First-principles data

[r²SCAN+U+rVV10] MnNbI4 [P-3m1]: total magnetic moment per atom = 0.00 Bohr magnetons per atom
[DFT (r2SCAN)] Fe2CoNaKO5 [P2_1]: largest site-resolved magnetic moment = 3.49 Bohr magnetons, saturation magnetisation μ_0M_s = 0.00 T, ferromagnetic stabilization energy relative to the lowest competing magnetic order = -260 meV per magnetic atom
[DFT (r2SCAN)] Cu2Cs3O3 [I4/mmm]: total magnetic moment per atom = 0.12 Bohr magnetons per atom
[DFT (PBEsol)] Pr2InSb4 [P-4m2]: formation energy = -0.72 eV/atom
[hybrid DFT (HSE06)] HfLi2Se2S [Immm]: calculated Eg^dir = 1.99 eV, mass density = 5.43 g/cm3
[r²SCAN+rVV10] P [I-43d]: total magnetic moment per atom = 0.00 Bohr magnetons per atom
[hybrid DFT (HSE06)] NaLi5(CO3)3 [P31]: formation energy = -1.93 eV/atom
[r²SCAN+rVV10] Ag2AuI3 [Cmc21]: bulk modulus B0 = 17 GPa
[r²SCAN+rVV10] Cr2S2ICl [Pmm2] (remark: the magnetic order is undecided): largest site-resolved magnetic moment = 2.80 Bohr magnetons, saturation magnetisation μ_0M_s = 0.51 T, ferromagnetic stabilization energy relative to the lowest competing magnetic order = 0.0 meV per magnetic atom
[hybrid DFT (HSE06)] CdNaRbO2 [Pnma]: calculated Eg^dir = 2.65 eV, mass density = 4.88 g/cm3
[DFT (r2SCAN)] Pt5La2Si3 [Ibam]: mass density = 11.93 g/cm3, formation energy ΔEcp relative to the most competing phases = 25 meV per atom, crystal binding energy relative to isolated atoms = 6.18 eV/atom, N(EF) = 0.36 per eV per atom
[DFT (PBEsol)] Ni3U2Si [P6_3/mmc]: mass density = 13.28 g/cm3, N(EF) = 1.78 per eV per atom
[r²SCAN+rVV10] Co3CrO8H4 [P2_12_12_1]: mass density = 5.41 g/cm3, formation energy ΔEcp relative to the most competing phases = 44 meV per atom, crystal binding energy relative to isolated atoms = 4.60 eV/atom
[DFT (r2SCAN)] FeZr3Sb5 [P6_3/mcm]: mass density = 7.73 g/cm3, formation energy ΔEcp relative to the most competing phases = 297 meV per atom, crystal binding energy relative to isolated atoms = 4.14 eV/atom, N(EF) = 0.60 per eV per atom
[DFT (PBE)] Sn4Au3Cs7 [P-43m]: cell volume per atom = 55.4 Å^3/atom
[DFT (PBEsol)] AlNi16Co6Lu6 [Fm-3m]: mass density = 10.32 g/cm3, N(EF) = 1.20 per eV per atom
[r²SCAN+rVV10] CsMnC3N3 [I4/mmm]: formation energy = -0.26 eV/atom
[DFT (r2SCAN)] CaLiN [F-43m]: bulk modulus B0 = 77 GPa
[DFT (r2SCAN)] Fe4ZrP2H [P-4n2]: cell volume per atom = 11.5 Å^3/atom
[DFT (r2SCAN)] BeB2F8 [I4_122]: total magnetic moment per atom = 0.00 Bohr magnetons per atom
[DFT (r2SCAN)] Fe2Mn7Sb8 [P3m1]: largest site-resolved magnetic moment = 3.92 Bohr magnetons, saturation magnetisation μ_0M_s = 1.05 T, absolute DOS spin polarization at EF = 18 %, ferromagnetic stabilization energy relative to the lowest competing magnetic order = 14 meV per magnetic atom
[hybrid DFT (HSE06)] AgBaTeF [P4/nmm]: calculated energy band gap = 2.43 eV
[DFT (r2SCAN)] HgGd2Na2O5 [P2_1/m]: G = 30 GPa, elastic modulus = 78 GPa
[DFT (PBEsol)] Al4Fe5Mn [P4/m]: largest site-resolved magnetic moment = 1.45 Bohr magnetons, saturation magnetisation μ_0M_s = 0.01 T, absolute DOS spin polarization at EF = 56 %, ferromagnetic stabilization energy relative to the lowest competing magnetic order = -8 meV per magnetic atom
[r²SCAN+rVV10] BiTlK2F6 [P2_1]: formation energy = -2.64 eV/atom
[r²SCAN+D4] N2H4Se4Br4 [P-1]: total magnetic moment per atom = 0.00 Bohr magnetons per atom
[a learned potential, on a structure that the potential relaxed and DFT didn't] Te2Cl [Pnma]: V_MLIP (MLIP-relaxed geometry, not DFT-relaxed) = 30.09 Å^3/atom, MLIP formation energy (MLIP-relaxed structure, no DFT relaxation) = -0.273 eV/atom, ΔE_MLIP vs. competing phases (MLIP-relaxed, not DFT-relaxed) = 18 meV per atom
[DFT (r2SCAN)] Cr2V3B12 [R-3m]: G = 239 GPa, elastic modulus = 549 GPa
[r²SCAN+U] MoAlF6 [C2/m]: formation energy = -3.21 eV/atom
[DFT (r2SCAN)] MnCuLiTe2 [Fdd2]: cell volume per atom = 24.1 Å^3/atom
[r²SCAN+U] monoclinic WO2: largest site-resolved magnetic moment = 0.70 Bohr magnetons, saturation magnetisation μ_0M_s = 0.00 T, ferromagnetic stabilization energy relative to the lowest competing magnetic order = -225 meV per magnetic atom
[a learned potential, which relaxed it where DFT didn't] Zn9Co2K [P6/mmm]: MLIP equilibrium volume V0 = 17.73 Å^3/atom, MLIP formation energy of the MLIP-relaxed structure = 0.087 eV/atom, distance to the convex hull for the structure optimised solely with a machine-learnt potential = 176 meV per atom